[ωB97X-D3(BJ)] gaseous InMe3(OH2)⁻, doublet, in loosely held pieces, anion of: aquatrimethylindium: Hirshfeld atomic charge of In = 0.17 e, spin population (Hirshfeld) of the indium atom = 0.63